Compound; Symmetry; System; Functional; Bader charge of Al (one atom 4.3 Å from the defect's centre) [e]
wurtzite AlN; #186; S_N–Mg_Al complex, in the q = 0 charge state; DFT-r2SCAN; 2.40